r2SCAN+rVV10 run on pyridine adsorbed on fluorinated wurtzite ZnO(10-10), with 11.9 F per nm², intact molecule, surface coverage 0.75 nm^-2 (remark: the surface is metastable, as it has a lower form; a bond of the surface opens) finished: minimum N-Zn distance between adsorbate N and surface Zn = 2.00 Å, largest change in C–N bond distance upon adsorption = 0.010 Å